DFT results

Compound  Space group  System  Method  Lowest optical phonon frequency at Γ (imaginary shown as negative) [cm^-1]
SiGe  Imm2  -1.5% biaxial strain in the (100) plane  PET-OMAD-S (machine-learned potential)  92.13
CuMg  Pm$\bar{3}$m  +2.25% shear strain between [001] and [110]  r²SCAN  229.7